Computed values

| Compound | Space group | Method | Calculated electronic band gap [eV] |
|---|---|---|---|
| orthorhombic ordered Sn₀.₂₅Ge₀.₁₂₅Si₀.₆₂₅ | Cmm2, #35 | HSE06 | 0.74 |